Computed values

Formula  Symmetry  System  Theory  Remark  Result  measured
monoclinic Sb6O13  Cm  -  r2SCAN+rVV10  -  bulk modulus K 112 GPa  -
Cu(IO3)2  P21/m  -  r2SCAN+rVV10  -  heat of formation -0.46 eV atom⁻¹  Cu(IO3)2 (phase not stated): formation enthalpy = -389.5 kJ/mol, or -0.4485 eV/atom (298 K)
MoCrAl2B2  Amm2  -  r²SCAN  -  total magnetic moment per atom 0.00 μB per atom  -
rhombohedral SnPtSi  R-3m  -  r2SCAN+rVV10  -  crystallographic density Dx 9.68 g/cm³; energy relative to competing phases 27 meV/atom; cohesion energy 5.23 eV atom⁻¹; N(EF) 0.34 per eV per atom  -
hexagonal PdMnGe  P-62m  -  r²SCAN  -  heat of formation -0.40 eV atom⁻¹  -
monoclinic BeYNaF6  P2_1/m  -  HSE  -  calculated electronic band gap 9.22 eV  -
tetragonal Mn2SiB2  P4/mbm  -  r²SCAN  -  modulus of rigidity 128 GPa; Young modulus 307 GPa  -
HfRuP  P-62m  -  r²SCAN  -  crystallographic density Dx 11.57 g/cm³; energy relative to competing phases 14 meV/atom; cohesion energy 6.52 eV atom⁻¹; N(EF) 0.70 per eV per atom  -
monoclinic AlCdCuS3  Cm  -  r²SCAN  -  crystallographic density Dx 4.05 g/cm³; energy relative to competing phases 28 meV/atom; cohesion energy 3.79 eV atom⁻¹  -
hexagonal Ga4Pt6Ca  P-6m2  (20-21) surface plane  r²SCAN  -  surface energy σ 1.28 J/m²  -
MgTa2N3  P63/mcm  -  PBEsol+DMFT at 600 K, paramagnetic  -  instantaneous on-site magnetic moment m_inst (DMFT) 1.54 μ_B; DMFT persistent local moment 0.00 μ_B; DMFT bandgap Eg in the PM phase 0.0 eV  -
tetragonal InHfIr2  I4/mmm  (100) surface plane  r²SCAN  -  surface energy σ 2.18 J/m²  -
γ-titanium aluminide  -  (001) surface plane  r²SCAN  -  surface energy σ 2.31 J/m²  -
alpha-molybdenum digermanide  -  (101) surface plane  r²SCAN  -  surface energy σ 1.83 J/m²  -
rhombohedral Re6Cr7  R-3m  -  GGA-PBEsol  -  total magnetic moment per atom 0.00 μB per atom  -
hexagonal Ni5Ce  P6/mmm  -  r²SCAN  not an altermagnet  current spin polarization along the optimal direction 0.00 %; largest altermagnetic band splitting 0.00 eV; average AM spin splitting 0.000 eV  -
orthorhombic AgTlS  Pnma  -  HSE06+D3  -  V/N 21.4 Å3/atom  -
AgHgSbSe2  P21/m  -  r2SCAN+rVV10  -  total magnetic moment per atom 0.00 μB per atom  -
orthorhombic ZnCa2Ge3  Fddd  (011) surface plane  r²SCAN  -  electron work function 3.95 eV  -
Li3Ni4Cu  Pmna  -  r²SCAN  -  calculated electronic band gap 0.00 eV  -
monoclinic AlMnB  C2/m  -  r²SCAN  -  heat of formation -0.19 eV atom⁻¹  -
monoclinic Co2GeP  P2_1/c  -  r²SCAN  -  heat of formation -0.38 eV atom⁻¹  -
InAsTe3  P21/m  -  r2SCANh  -  total magnetic moment per atom 0.00 μB per atom  -
BaCrF7  P21/c  -  r2SCAN+U  -  modulus of rigidity 14 GPa; Young modulus 36 GPa  -
orthorhombic Pd5BaSi2  Immm  (121) surface plane  r²SCAN  -  electron work function 3.80 eV  -
Zr3TlC2  P63/mmc  -  r²SCAN  -  crystallographic density Dx 8.31 g/cm³; energy relative to competing phases -15 meV/atom; cohesion energy 6.59 eV atom⁻¹; N(EF) 0.26 per eV per atom  -
MgZn3O4  Pm-3m  (211) surface  r²SCAN  -  surface energy σ 1.43 J/m²  -
hexagonal GaCu2  P6_3/mmc  -  r²SCAN  -  crystallographic density Dx 8.67 g/cm³; cohesion energy 3.62 eV atom⁻¹; N(EF) 0.179 per eV per atom  -
cubic Ca4LiB3N6  Im-3m  -  HSE  -  calculated electronic band gap 3.35 eV  -
TaTe4  P4/mcc  -  r2SCAN+rVV10  -  bulk modulus K 42 GPa  -
cubic Mn2CuS4  Fd-3m  -  r²SCAN  -  total magnetic moment per atom 1.00 μB per atom  -
orthorhombic copper pyrovanadate (Cu2V2O7)  Fdd2  -  HSE  -  calculated minimum direct band gap 3.60 eV; crystallographic density Dx 3.95 g/cm³; energy relative to competing phases 12 meV/atom  density = 3.969 g/cm³ (α, single crystal, measured density)